* Ru(acac)2(CO)2 adsorbed on Ru(0001) precovered with 5.7 NH per nm², 1.59 nm² cell, acac: acetylacetonate: rev-vdW-DF2 largest Ru-C bond length inside the adsorbate 2.11 Å